1. Pb7Bi4Se13 [C2/m, No. 12]: r²SCAN+rVV10 magnetic moment 0.00 μB per atom
2. Nd5SiTe5 [C2/m, No. 12]: r²SCAN (remark: 4f moments left out) magnetic moment 0.00 μB per atom
3. TaNb4C4 [I4/m, No. 87]: PBEsol magnetic moment 0.00 μB per atom
4. BaSrZr2O6 [Cmmm, No. 65]: r²SCAN magnetic moment 0.00 μB per atom
5. Rb3TcN3 [P21/c, No. 14]: r²SCAN magnetic moment 0.00 μB per atom
6. HfSnTe4 [Cmc21, No. 36]: r²SCAN+rVV10 magnetic moment 0.00 μB per atom
7. anti-CdCl2-type Y2C: r²SCAN magnetic moment 0.09 μB per atom
8. HfTeSe [P21/m, No. 11]: r²SCAN+rVV10 magnetic moment 0.00 μB per atom